When Fe substituting for Cu (site 1 of 2) in Ag3Cu4 (R3) (1 in 16) is calculated with SevenNet-l3i5 (machine-learned potential), the substitution energy is 0.65 eV.
When a Si substitutional on Sn in SnGe6 (No. 2) (on 1 of 4 sublattice sites) is calculated with PBEsol+SOC (remark: doubtful: it includes the strain energy of another functional's geometry), the substitution energy is -0.04 eV.
We ran DFT-PBEsol on a Sn substitutional on Nb (site 1 of 4) in Nb6WIr (No. 38) (on 1 of 24 sublattice sites) and found that its substitution energy is 0.50 eV.
When an In substitutional on Sc in BaScO3 (No. 221) (on 1 of 8 sublattice sites) is calculated with DFT-PBEsol, the substitution energy is 5.19 eV.
We ran SevenNet-0 (machine-learned potential) on a Zn substitutional on Pt (next to 6 Y) in Y6Pt13Ga4 (No. 229) (on 1 of 26 sublattice sites) and found that its substitution energy is 1.69 eV.
When a Ge substitutional on Sb (site 2 of 3) in Ga6P2AsSb3 (No. 156) (on 1 of 9 sublattice sites) is calculated with DFT-r2SCAN (remark: doubtful), the substitution energy is 0.25 eV.
When Co substituting for Fe in FePt6Cu (P4/mmm) (1 in 4) is calculated with DFT-PBEsol, the substitution energy is 0.62 eV.
We ran rVV10 on a Sb substitutional on S (site 2 of 3) in PtTa2S6 (No. 12) (on 1 of 18 sublattice sites) and found that its substitution energy is 2.13 eV.